First-principles data

crystal, case, theory, remark, transition-state energy (relative to the free gas and the empty glass) [eV], activation barrier (from the molecule's lowest state beside the bond) [eV]
B- and P-doped silica glass with B:P:Si = 3:2:14 (simulated as Si28B6P4O75), "reaction Si-O + CH3OH → Si-OCH3 + H-O of one molecule with one Si-O bond, at one 1.6 Å bond picked as typical, with the attacked Si bonded to 4 O, and the leaving O to 2 Si at an angle of 138° to the bond", r²SCAN+rVV10, "barely checked against measurements; the glass is a bond-switching model; probably about 0.2 eV too low, to judge by coupled cluster on molecules; a higher saddle may lie on the way", 1.68, 1.59